Calculated properties

Compound; Space group; Functional; net spin moment [μB per atom]
hexagonal MnCs3S4; P-6, hexagonal; r²SCAN+rVV10; 0.00